At the DFT (PBEsol) level, palladium replacing iridium (14-fold site) in rhombohedral Ir4 Zr3 (R$\bar{3}$, no. 148) (1 in 16) shows a ΔE$_{sub}$ of -0.35 eV.
According to HSE06 hybrid DFT, the (110) surface of tetragonal aluminium monoxycarbide (I$\bar{4}$2d, no. 122) (6.2 Å film) has a calculated lowest direct band-gap energy E$_{dir}$ of 2.891 eV.